Relaxed structures from a DFT study of Co at the coincidence interface of Cu(111) with two sheets of 2H-MoS2

They can include metastable forms and reference structures, such as a clean host or a free molecule. Learned potentials proposed many of the starting structures, and made any amorphous part.

A periodic cell (CoCu113Mo24S48, net moment 1.9 μB), relaxed in r2SCAN+rVV10 with the first 31 atoms held:
186
Lattice="-10.0695 4.3602 0 1.2587 -10.9005 0 0 0 24.2559" pbc="T T T"
Cu -2.632 -4.004 0.628
Cu -3.869 -6.248 0.667
Cu -1.297 -6.196 0.668
Cu -5.198 -4.065 0.668
Cu -0.071 -3.953 0.667
Cu -3.957 -1.812 0.667
Cu -1.402 -1.752 0.668
Cu 1.121 -10.512 0.813
Cu -2.593 -8.385 0.753
Cu -0.075 -8.361 0.813
Cu -6.429 -6.229 0.761
Cu -7.684 -4.04 0.813
Cu -8.876 -1.82 0.761
Cu -6.446 -1.847 0.753
Cu -7.65 0.378 0.776
Cu -5.177 0.36 0.776
Cu -2.661 0.397 0.761
Cu -6.398 2.511 0.776
Cu -8.927 2.58 0.753
S -2.632 -4.004 22.599
S -2.005 -9.454 22.706
S -7.037 -7.277 22.706
S -3.888 -6.867 22.655
S -0.783 -6.52 22.654
S -8.926 -4.731 22.714
S -5.735 -4.347 22.654
S -7.665 -1.823 22.706
S -4.483 -1.485 22.655
S -1.378 -1.145 22.654
S -9.595 0.699 22.655
S -6.408 1.083 22.722
Cu -2.606 -6.901 2.737
Cu -3.882 -4.745 2.696
Cu -1.368 -4.723 2.696
Cu -5.149 -2.584 2.736
Cu -2.644 -2.556 2.695
Cu -0.139 -2.539 2.736
Cu -1.362 -9.086 2.811
Cu -7.678 -6.908 2.811
Cu -5.135 -6.912 2.767
Cu -0.101 -6.899 2.787
Cu -6.4 -4.754 2.786
Cu -7.664 -2.568 2.811
Cu -8.934 -0.363 2.765
Cu -6.411 -0.389 2.786
Cu -3.895 -0.387 2.764
Cu -1.394 -0.37 2.786
Cu -7.678 1.818 2.786
Cu -5.134 1.811 2.786
Cu -8.925 -4.734 2.853
Cu -3.877 -7.633 4.811
Cu -1.37 -7.631 4.829
Cu -5.131 -5.464 4.819
Cu -2.627 -5.454 4.796
Cu -0.125 -5.453 4.819
Cu -6.393 -3.296 4.827
Cu -3.88 -3.298 4.794
Cu -1.385 -3.291 4.795
Cu -7.672 -1.108 4.82
Cu -5.143 -1.124 4.806
Cu -2.637 -1.125 4.815
Cu -0.128 -1.114 4.826
Cu -8.942 1.077 4.808
Cu -6.408 1.074 4.808
Cu -3.886 1.068 4.82
Cu -7.663 3.259 4.823
Cu -0.119 -9.832 4.855
Cu -7.657 -5.469 4.855
Cu -8.926 -3.279 4.857
Cu -7.674 0.341 6.842
Cu -5.145 0.333 6.841
Cu -6.401 2.528 6.849
Cu 1.139 -10.568 6.885
Cu -2.625 -8.367 6.866
Cu -0.117 -8.368 6.889
Cu -6.393 -6.202 6.884
Cu -3.875 -6.19 6.894
Cu -1.376 -6.183 6.9
Cu -7.654 -4.023 6.886
Cu -5.131 -4.025 6.895
Cu -2.631 -4.024 6.915
Cu -0.131 -4.014 6.888
Cu -6.398 -1.851 6.86
Cu -3.887 -1.86 6.882
Cu -1.385 -1.856 6.891
Cu -8.928 -1.827 6.883
Cu -2.638 0.329 6.878
Cu -8.938 2.517 6.862
Cu -1.374 -9.111 8.905
Cu -7.664 -6.942 8.904
Cu -5.122 -6.945 8.93
Cu -0.108 -6.907 8.946
Cu -8.92 -4.753 8.905
Cu -6.385 -4.766 8.939
Cu -7.658 -2.567 8.903
Cu -8.929 -0.362 8.92
Cu -6.411 -0.396 8.859
Cu -3.912 -0.414 8.911
Cu -1.395 -0.408 8.931
Cu -7.668 1.791 8.864
Cu -5.142 1.786 8.869
Co -2.613 -6.932 8.982
Cu -3.879 -4.762 9.009
Cu -1.37 -4.736 9.009
Cu -5.154 -2.586 8.957
Cu -2.647 -2.578 9
Cu -0.123 -2.562 8.959
Cu -6.407 1.053 10.845
Cu -0.114 -9.834 10.907
Cu -7.674 -5.5 10.913
Cu -8.899 -3.303 10.919
Cu -7.663 -1.095 10.894
Cu -3.904 1.042 10.888
Cu -7.649 3.22 10.903
Cu -3.855 -7.737 10.993
Cu -1.311 -7.695 10.997
Cu -5.156 -5.554 11.023
Cu -0.05 -5.447 11.023
Cu -6.455 -3.331 10.976
Cu -5.221 -1.117 10.959
Cu -2.691 -1.082 11.011
Cu -0.119 -1.066 10.971
Cu -8.888 1.121 10.967
Cu -2.595 -5.515 11.072
Cu -3.944 -3.312 11.059
Cu -1.368 -3.245 11.059
S -8.743 -6.546 13.245
S -7.462 -3.604 13.248
S -3.711 -8.666 13.262
S -0.589 -8.317 13.254
S -5.569 -6.12 13.29
S -2.462 -5.762 13.347
S -4.3 -3.26 13.335
S -1.21 -2.92 13.336
S -9.419 -1.073 13.29
S -6.202 -0.724 13.25
S -3.058 -0.381 13.279
S -8.138 1.821 13.254
Mo -2.029 -9.432 14.844
Mo -7.061 -7.243 14.842
Mo -8.954 -4.704 14.832
Mo -7.699 -1.798 14.842
Mo -6.436 1.109 14.827
Mo -3.92 -6.876 14.887
Mo -0.78 -6.525 14.889
Mo -5.805 -4.33 14.883
Mo -2.658 -3.976 14.936
Mo -4.539 -1.437 14.875
Mo -1.392 -1.076 14.877
Mo -9.587 0.74 14.881
S -3.711 -8.721 16.405
S -0.556 -8.363 16.408
S -8.727 -6.506 16.402
S -5.612 -6.157 16.428
S -7.507 -3.608 16.404
S -9.361 -1.081 16.428
S -6.237 -0.698 16.399
S -3.073 -0.334 16.422
S -8.097 1.843 16.401
S -2.45 -5.814 16.47
S -4.357 -3.236 16.463
S -1.169 -2.874 16.463
S -3.912 -6.929 19.52
S -0.73 -6.566 19.522
S -5.801 -4.371 19.522
S -2.633 -4.004 19.473
S -4.526 -1.434 19.521
S -1.365 -1.077 19.523
S -9.53 0.71 19.52
S -2.007 -9.441 19.55
S -7.048 -7.285 19.551
S -8.926 -4.732 19.564
S -7.653 -1.828 19.55
S -6.409 1.082 19.556
Mo -2.43 -5.817 21.042
Mo -4.303 -3.274 21.043
Mo -1.164 -2.923 21.043
Mo -3.687 -8.724 21.108
Mo -0.539 -8.362 21.114
Mo -8.716 -6.553 21.114
Mo -5.573 -6.182 21.087
Mo -7.453 -3.638 21.114
Mo -9.345 -1.103 21.087
Mo -6.192 -0.731 21.108
Mo -3.048 -0.369 21.087
Mo -8.087 1.802 21.108

A periodic cell (CoCu113Mo24S48, net moment 1.8 μB), relaxed in r2SCAN+rVV10 with the first 31 atoms held:
186
Lattice="-10.0695 4.3602 0 1.2587 -10.9005 0 0 0 24.2559" pbc="T T T"
Cu -2.632 -4.004 0.628
Cu -3.869 -6.248 0.667
Cu -1.297 -6.196 0.668
Cu -5.198 -4.065 0.668
Cu -0.071 -3.953 0.667
Cu -3.957 -1.812 0.667
Cu -1.402 -1.752 0.668
Cu 1.121 -10.512 0.813
Cu -2.593 -8.385 0.753
Cu -0.075 -8.361 0.813
Cu -6.429 -6.229 0.761
Cu -7.684 -4.04 0.813
Cu -8.876 -1.82 0.761
Cu -6.446 -1.847 0.753
Cu -7.65 0.378 0.776
Cu -5.177 0.36 0.776
Cu -2.661 0.397 0.761
Cu -6.398 2.511 0.776
Cu -8.927 2.58 0.753
S -2.632 -4.004 22.599
S -2.005 -9.454 22.706
S -7.037 -7.277 22.706
S -3.888 -6.867 22.655
S -0.783 -6.52 22.654
S -8.926 -4.731 22.714
S -5.735 -4.347 22.654
S -7.665 -1.823 22.706
S -4.483 -1.485 22.655
S -1.378 -1.145 22.654
S -9.595 0.699 22.655
S -6.408 1.083 22.722
Cu -2.601 -6.905 2.739
Cu -3.876 -4.749 2.695
Cu -1.363 -4.726 2.697
Cu -5.144 -2.587 2.734
Cu -2.639 -2.558 2.694
Cu -0.134 -2.541 2.736
Cu -1.356 -9.089 2.812
Cu -7.673 -6.911 2.811
Cu -5.129 -6.916 2.767
Cu -0.096 -6.902 2.79
Cu -6.394 -4.757 2.784
Cu -7.66 -2.572 2.812
Cu -8.931 -0.367 2.767
Cu -6.408 -0.392 2.784
Cu -3.891 -0.39 2.764
Cu -1.388 -0.372 2.787
Cu -7.674 1.814 2.786
Cu -5.13 1.807 2.786
Cu -8.919 -4.737 2.855
Cu -3.867 -7.642 4.813
Cu -1.361 -7.637 4.836
Cu -5.12 -5.471 4.814
Cu -2.616 -5.463 4.798
Cu -0.118 -5.461 4.823
Cu -6.384 -3.304 4.824
Cu -3.869 -3.305 4.789
Cu -1.375 -3.296 4.793
Cu -7.665 -1.114 4.821
Cu -5.135 -1.13 4.803
Cu -2.627 -1.128 4.814
Cu -0.117 -1.119 4.827
Cu -8.935 1.071 4.81
Cu -6.401 1.067 4.807
Cu -3.877 1.063 4.821
Cu -7.653 3.252 4.823
Cu -0.109 -9.837 4.859
Cu -7.646 -5.475 4.855
Cu -8.918 -3.284 4.861
Cu -7.663 0.33 6.844
Cu -5.133 0.325 6.838
Cu -6.387 2.515 6.85
Cu 1.155 -10.576 6.887
Cu -2.611 -8.377 6.872
Cu -0.102 -8.377 6.9
Cu -6.377 -6.213 6.881
Cu -3.861 -6.201 6.889
Cu -1.363 -6.195 6.911
Cu -7.641 -4.032 6.887
Cu -5.114 -4.037 6.887
Cu -2.615 -4.034 6.908
Cu -0.117 -4.025 6.891
Cu -6.387 -1.862 6.854
Cu -3.872 -1.868 6.873
Cu -1.37 -1.863 6.888
Cu -8.921 -1.838 6.892
Cu -2.623 0.327 6.882
Cu -8.922 2.507 6.864
Cu -1.358 -9.11 8.93
Cu -7.643 -6.955 8.903
Cu -5.099 -6.961 8.926
Cu -8.904 -4.761 8.913
Cu -6.365 -4.78 8.931
Cu -7.644 -2.577 8.902
Cu -5.134 -2.6 8.938
Cu -8.911 -0.377 8.928
Cu -6.392 -0.41 8.852
Cu -3.889 -0.426 8.9
Cu -1.376 -0.419 8.924
Cu -7.645 1.775 8.869
Cu -5.117 1.768 8.872
Cu -2.598 -6.945 8.978
Cu -0.099 -6.921 8.976
Cu -3.86 -4.779 8.998
Cu -1.35 -4.753 9.01
Cu -2.628 -2.597 8.988
Cu -0.104 -2.577 8.957
Cu -6.371 1.035 10.846
Cu -0.081 -9.873 10.91
Cu -7.645 -5.518 10.908
Cu -8.855 -3.312 10.939
Cu -7.627 -1.104 10.9
Cu -5.192 -1.143 10.934
Cu -3.873 0.999 10.9
Cu -7.617 3.207 10.901
Cu -3.813 -7.763 10.982
Cu -5.129 -5.57 11.017
Cu -0.017 -5.447 11.038
Cu -6.421 -3.347 10.956
Cu -3.922 -3.333 11.045
Cu -2.666 -1.115 10.995
Cu -0.093 -1.092 10.961
Cu -8.858 1.113 10.973
Co -1.247 -7.735 11.061
Cu -2.566 -5.538 11.059
Cu -1.349 -3.264 11.054
S -0.657 -8.277 13.236
S -8.795 -6.526 13.229
S -7.524 -3.585 13.234
S -6.262 -0.703 13.241
S -3.764 -8.639 13.258
S -5.616 -6.106 13.28
S -2.508 -5.751 13.339
S 0.6 -5.411 13.3
S -4.347 -3.244 13.318
S -1.253 -2.905 13.328
S -3.111 -0.356 13.264
S -8.187 1.838 13.251
Mo -2.086 -9.411 14.833
Mo -7.113 -7.224 14.834
Mo -9.009 -4.685 14.815
Mo -7.749 -1.781 14.837
Mo -6.486 1.129 14.824
Mo -3.97 -6.856 14.884
Mo -0.833 -6.499 14.89
Mo -5.858 -4.312 14.866
Mo -2.708 -3.96 14.925
Mo -4.59 -1.418 14.858
Mo -1.442 -1.057 14.863
Mo -9.634 0.761 14.881
S -3.762 -8.7 16.402
S -0.608 -8.346 16.394
S -8.781 -6.486 16.388
S -5.666 -6.134 16.419
S -7.559 -3.595 16.391
S -4.409 -3.217 16.446
S -9.406 -1.06 16.43
S -6.283 -0.682 16.391
S -3.124 -0.318 16.406
S -8.144 1.867 16.399
S -2.504 -5.791 16.469
S -1.223 -2.852 16.454
S -2.008 -9.441 19.55
S -3.914 -6.929 19.52
S -0.732 -6.565 19.522
S -5.802 -4.37 19.522
S -2.634 -4.003 19.473
S -4.527 -1.433 19.52
S -1.367 -1.076 19.522
S -9.531 0.711 19.52
S -7.05 -7.284 19.551
S -8.927 -4.731 19.564
S -7.654 -1.828 19.55
S -6.41 1.083 19.557
Mo -2.43 -5.817 21.042
Mo -4.304 -3.273 21.042
Mo -1.165 -2.922 21.042
Mo -3.688 -8.723 21.108
Mo -0.54 -8.362 21.113
Mo -8.717 -6.553 21.114
Mo -5.574 -6.182 21.087
Mo -7.453 -3.638 21.114
Mo -9.346 -1.102 21.086
Mo -6.193 -0.731 21.108
Mo -3.049 -0.368 21.087
Mo -8.089 1.802 21.108

A periodic cell (CoCu113Mo24S48, net moment 1.9 μB), relaxed in r2SCAN+rVV10 with the first 31 atoms held:
186
Lattice="-10.0695 4.3602 0 1.2587 -10.9005 0 0 0 24.2559" pbc="T T T"
Cu -2.632 -4.004 0.628
Cu -3.869 -6.248 0.667
Cu -1.297 -6.196 0.668
Cu -5.198 -4.065 0.668
Cu -0.071 -3.953 0.667
Cu -3.957 -1.812 0.667
Cu -1.402 -1.752 0.668
Cu 1.121 -10.512 0.813
Cu -2.593 -8.385 0.753
Cu -0.075 -8.361 0.813
Cu -6.429 -6.229 0.761
Cu -7.684 -4.04 0.813
Cu -8.876 -1.82 0.761
Cu -6.446 -1.847 0.753
Cu -7.65 0.378 0.776
Cu -5.177 0.36 0.776
Cu -2.661 0.397 0.761
Cu -6.398 2.511 0.776
Cu -8.927 2.58 0.753
S -2.632 -4.004 22.599
S -2.005 -9.454 22.706
S -7.037 -7.277 22.706
S -3.888 -6.867 22.655
S -0.783 -6.52 22.654
S -8.926 -4.731 22.714
S -5.735 -4.347 22.654
S -7.665 -1.823 22.706
S -4.483 -1.485 22.655
S -1.378 -1.145 22.654
S -9.595 0.699 22.655
S -6.408 1.083 22.722
Cu -2.609 -6.899 2.736
Cu -3.885 -4.742 2.696
Cu -1.371 -4.72 2.695
Cu -5.153 -2.581 2.737
Cu -2.648 -2.554 2.696
Cu -0.143 -2.536 2.735
Cu -1.365 -9.083 2.81
Cu -7.682 -6.906 2.81
Cu -5.137 -6.909 2.766
Cu -0.104 -6.896 2.786
Cu -6.403 -4.751 2.787
Cu -7.668 -2.566 2.811
Cu -8.937 -0.361 2.765
Cu -6.414 -0.387 2.786
Cu -3.898 -0.385 2.766
Cu -1.398 -0.368 2.786
Cu -7.681 1.82 2.785
Cu -5.137 1.814 2.786
Cu -8.928 -4.731 2.853
Cu -3.884 -7.628 4.81
Cu -1.377 -7.626 4.828
Cu -5.137 -5.458 4.819
Cu -2.633 -5.449 4.794
Cu -0.131 -5.449 4.817
Cu -6.401 -3.292 4.828
Cu -3.887 -3.292 4.796
Cu -1.392 -3.286 4.793
Cu -7.678 -1.103 4.819
Cu -5.149 -1.12 4.809
Cu -2.644 -1.121 4.819
Cu -0.134 -1.109 4.826
Cu -8.949 1.082 4.806
Cu -6.413 1.079 4.806
Cu -3.892 1.074 4.822
Cu -7.669 3.264 4.822
Cu -0.127 -9.829 4.855
Cu -7.664 -5.464 4.855
Cu -8.933 -3.274 4.856
Cu -7.682 0.348 6.841
Cu -5.154 0.34 6.845
Cu -6.412 2.533 6.846
Cu 1.128 -10.562 6.885
Cu -2.635 -8.359 6.863
Cu -0.126 -8.363 6.885
Cu -6.403 -6.195 6.882
Cu -3.885 -6.181 6.889
Cu -1.387 -6.173 6.894
Cu -7.665 -4.018 6.887
Cu -5.14 -4.017 6.898
Cu -2.642 -4.012 6.912
Cu -0.141 -4.006 6.885
Cu -3.9 -1.85 6.892
Cu -8.937 -1.82 6.882
Cu -6.408 -1.845 6.864
Cu -1.396 -1.847 6.894
Cu -2.648 0.337 6.882
Cu -8.948 2.525 6.86
Cu -1.391 -9.099 8.903
Cu -7.676 -6.931 8.903
Cu -5.131 -6.931 8.922
Cu -0.126 -6.896 8.935
Cu -6.397 -4.758 8.941
Cu -8.937 -4.745 8.904
Cu -7.673 -2.562 8.905
Cu -8.945 -0.353 8.917
Co -6.423 -0.387 8.88
Cu -3.922 -0.402 8.925
Cu -1.406 -0.395 8.938
Cu -7.68 1.803 8.863
Cu -5.155 1.799 8.866
Cu -2.627 -6.919 8.962
Cu -3.89 -4.752 9.006
Cu -1.383 -4.723 9.001
Cu -5.166 -2.577 8.97
Cu -2.658 -2.567 9.006
Cu -0.137 -2.548 8.958
Cu -0.137 -9.814 10.912
Cu -7.69 -5.487 10.915
Cu -8.927 -3.293 10.911
Cu -7.689 -1.089 10.9
Cu -6.424 1.077 10.854
Cu -3.926 1.063 10.895
Cu -7.659 3.239 10.896
Cu -3.867 -7.712 10.972
Cu -1.334 -7.674 10.976
Cu -5.166 -5.54 11.023
Cu -0.068 -5.437 11.016
Cu -6.474 -3.323 10.983
Cu -5.241 -1.104 10.984
Cu -2.702 -1.067 11.023
Cu -0.129 -1.051 10.976
Cu -8.899 1.134 10.961
Cu -2.603 -5.501 11.059
Cu -3.95 -3.305 11.064
Cu -1.373 -3.235 11.059
S -0.537 -8.355 13.248
S -8.699 -6.577 13.248
S -3.662 -8.703 13.254
S -5.527 -6.148 13.29
S -2.419 -5.793 13.336
S -7.409 -3.632 13.253
S -4.258 -3.286 13.342
S -1.168 -2.947 13.336
S -9.367 -1.1 13.283
S -6.148 -0.757 13.267
S -3.014 -0.416 13.29
S -8.093 1.791 13.252
Mo -1.982 -9.463 14.844
Mo -7.016 -7.275 14.842
Mo -8.905 -4.734 14.833
Mo -7.652 -1.828 14.847
Mo -6.389 1.079 14.829
Mo -3.874 -6.908 14.88
Mo -0.733 -6.556 14.879
Mo -5.759 -4.361 14.888
Mo -2.613 -4.009 14.934
Mo -4.492 -1.468 14.888
Mo -1.346 -1.107 14.882
Mo -9.542 0.71 14.878
S -3.664 -8.749 16.403
S -0.51 -8.389 16.404
S -8.68 -6.535 16.404
S -5.564 -6.192 16.427
S -7.461 -3.638 16.409
S -9.32 -1.111 16.425
S -6.193 -0.726 16.407
S -3.024 -0.36 16.428
S -8.053 1.813 16.401
S -2.403 -5.849 16.463
S -4.308 -3.271 16.47
S -1.124 -2.908 16.463
S -3.911 -6.93 19.52
S -0.73 -6.566 19.522
S -5.801 -4.372 19.523
S -2.632 -4.005 19.474
S -4.525 -1.435 19.52
S -1.364 -1.077 19.523
S -9.528 0.709 19.52
S -2.006 -9.442 19.55
S -7.047 -7.286 19.551
S -8.925 -4.732 19.564
S -7.652 -1.829 19.55
S -6.408 1.082 19.557
Mo -2.429 -5.818 21.043
Mo -4.302 -3.274 21.043
Mo -1.163 -2.924 21.043
Mo -3.686 -8.724 21.108
Mo -0.539 -8.363 21.114
Mo -8.715 -6.554 21.114
Mo -5.573 -6.183 21.087
Mo -7.452 -3.639 21.114
Mo -9.344 -1.103 21.087
Mo -6.191 -0.732 21.108
Mo -3.047 -0.369 21.087
Mo -8.087 1.801 21.109

A periodic cell (CoCu113Mo24S48, net moment 1.9 μB), relaxed in r2SCAN+rVV10 with the first 31 atoms held:
186
Lattice="-10.0695 4.3602 0 1.2587 -10.9005 0 0 0 24.2559" pbc="T T T"
Cu -2.632 -4.004 0.628
Cu -3.869 -6.248 0.667
Cu -1.297 -6.196 0.668
Cu -5.198 -4.065 0.668
Cu -0.071 -3.953 0.667
Cu -3.957 -1.812 0.667
Cu -1.402 -1.752 0.668
Cu 1.121 -10.512 0.813
Cu -2.593 -8.385 0.753
Cu -0.075 -8.361 0.813
Cu -6.429 -6.229 0.761
Cu -7.684 -4.04 0.813
Cu -8.876 -1.82 0.761
Cu -6.446 -1.847 0.753
Cu -7.65 0.378 0.776
Cu -5.177 0.36 0.776
Cu -2.661 0.397 0.761
Cu -6.398 2.511 0.776
Cu -8.927 2.58 0.753
S -2.632 -4.004 22.599
S -2.005 -9.454 22.706
S -7.037 -7.277 22.706
S -3.888 -6.867 22.655
S -0.783 -6.52 22.654
S -8.926 -4.731 22.714
S -5.735 -4.347 22.654
S -7.665 -1.823 22.706
S -4.483 -1.485 22.655
S -1.378 -1.145 22.654
S -9.595 0.699 22.655
S -6.408 1.083 22.722
Cu -2.609 -6.896 2.736
Cu -3.885 -4.74 2.695
Cu -1.371 -4.718 2.695
Cu -5.153 -2.579 2.737
Cu -2.648 -2.552 2.697
Cu -0.143 -2.534 2.736
Cu -1.365 -9.081 2.811
Cu -7.683 -6.904 2.81
Cu -5.138 -6.907 2.766
Cu -0.104 -6.894 2.786
Cu -6.403 -4.749 2.787
Cu -7.667 -2.564 2.811
Cu -8.937 -0.359 2.765
Cu -6.414 -0.385 2.786
Cu -3.898 -0.383 2.767
Cu -1.397 -0.366 2.787
Cu -7.681 1.822 2.785
Cu -5.137 1.816 2.786
Cu -8.928 -4.73 2.853
Cu -3.883 -7.624 4.808
Cu -1.377 -7.622 4.828
Cu -5.138 -5.453 4.817
Cu -2.633 -5.444 4.793
Cu -0.131 -5.444 4.816
Cu -6.401 -3.287 4.829
Cu -3.887 -3.289 4.795
Cu -1.391 -3.281 4.796
Cu -7.676 -1.099 4.821
Cu -5.149 -1.117 4.809
Cu -2.643 -1.117 4.819
Cu -0.135 -1.106 4.828
Cu -8.948 1.086 4.807
Cu -6.413 1.082 4.806
Cu -3.893 1.077 4.821
Cu -7.669 3.268 4.82
Cu -0.126 -9.824 4.855
Cu -7.665 -5.461 4.855
Cu -8.933 -3.269 4.855
Cu -5.154 0.344 6.845
Cu -7.682 0.353 6.842
Cu -6.412 2.541 6.841
Cu 1.128 -10.556 6.886
Cu -2.636 -8.356 6.862
Cu -0.126 -8.357 6.885
Cu -6.405 -6.189 6.88
Cu -3.884 -6.175 6.884
Cu -1.387 -6.168 6.892
Cu -7.665 -4.01 6.886
Cu -5.14 -4.012 6.898
Cu -2.64 -4.006 6.912
Cu -0.14 -3.999 6.887
Cu -8.938 -1.814 6.88
Cu -6.405 -1.838 6.867
Cu -3.898 -1.847 6.893
Cu -1.397 -1.839 6.901
Cu -2.649 0.341 6.884
Cu -8.948 2.53 6.86
Cu -1.393 -9.092 8.905
Cu -7.678 -6.923 8.902
Cu -5.132 -6.923 8.914
Cu -0.124 -6.888 8.932
Cu -8.937 -4.736 8.903
Cu -6.398 -4.749 8.938
Cu -7.672 -2.551 8.904
Cu -6.425 -0.379 8.868
Co -3.924 -0.394 8.94
Cu -1.405 -0.387 8.946
Cu -8.943 -0.344 8.918
Cu -7.681 1.812 8.858
Cu -5.157 1.806 8.863
Cu -2.627 -6.91 8.955
Cu -3.889 -4.745 9.002
Cu -1.381 -4.718 9.002
Cu -5.167 -2.57 8.971
Cu -2.656 -2.56 9.011
Cu -0.134 -2.542 8.965
Cu -6.425 1.084 10.839
Cu -0.14 -9.799 10.915
Cu -7.689 -5.474 10.911
Cu -8.924 -3.281 10.907
Cu -7.684 -1.08 10.897
Cu -3.932 1.082 10.911
Cu -7.658 3.251 10.888
Cu -3.872 -7.699 10.959
Cu -1.337 -7.661 10.97
Cu -5.164 -5.532 11.017
Cu -0.062 -5.431 11.016
Cu -6.472 -3.318 10.985
Cu -5.243 -1.094 10.988
Cu -2.703 -1.054 11.036
Cu -0.126 -1.039 10.986
Cu -8.896 1.144 10.969
Cu -2.601 -5.495 11.056
Cu -3.95 -3.297 11.062
Cu -1.369 -3.231 11.063
S -3.655 -8.741 13.249
S -0.532 -8.391 13.245
S -5.527 -6.183 13.284
S -2.416 -5.823 13.332
S -7.408 -3.666 13.251
S -4.255 -3.317 13.34
S -1.166 -2.976 13.34
S -9.366 -1.132 13.283
S -6.146 -0.791 13.259
S -3.006 -0.452 13.3
S -8.093 1.756 13.254
S -9.957 4.286 13.254
Mo -1.977 -9.496 14.844
Mo -7.013 -7.309 14.842
Mo -8.903 -4.768 14.835
Mo -7.649 -1.861 14.843
Mo -6.386 1.045 14.826
Mo -3.87 -6.942 14.874
Mo -0.732 -6.59 14.877
Mo -5.756 -4.394 14.883
Mo -2.611 -4.041 14.934
Mo -4.491 -1.501 14.888
Mo -1.341 -1.141 14.891
Mo -9.54 0.677 14.879
S -0.507 -8.421 16.404
S -8.673 -6.567 16.409
S -5.558 -6.225 16.423
S -7.457 -3.67 16.407
S -9.318 -1.145 16.423
S -6.193 -0.758 16.404
S -3.024 -0.393 16.432
S -8.048 1.779 16.401
S -4.921 2.12 16.399
S -2.402 -5.883 16.46
S -4.307 -3.305 16.467
S -1.121 -2.944 16.467
S -3.911 -6.931 19.52
S -0.729 -6.567 19.523
S -5.8 -4.373 19.523
S -2.631 -4.006 19.473
S -4.525 -1.435 19.52
S -1.365 -1.078 19.523
S -9.528 0.708 19.52
S -2.006 -9.442 19.55
S -7.047 -7.287 19.551
S -8.925 -4.733 19.564
S -7.652 -1.83 19.55
S -6.408 1.081 19.557
Mo -2.429 -5.818 21.043
Mo -4.302 -3.275 21.042
Mo -1.163 -2.924 21.043
Mo -3.686 -8.725 21.108
Mo -0.539 -8.363 21.114
Mo -8.715 -6.554 21.114
Mo -5.573 -6.183 21.087
Mo -7.452 -3.639 21.114
Mo -9.344 -1.104 21.086
Mo -6.191 -0.733 21.108
Mo -3.047 -0.37 21.086
Mo -8.087 1.801 21.109
